Formula	Symmetry	Theory	Electron effective mass m* [mₑ]
GePtF$_{6}$	R-3m	DFT-PBE	1.20